DFT results

| formula | case | functional | E_mix (reference: Bi₃SbSe₃Te₃ and As₃SbSe₃Te₃ sheets of the same type) [meV per atom] |
|---|---|---|---|
| Bi₂AsSbSe₃Te₃ | sheet | PBEsol | 10.24 |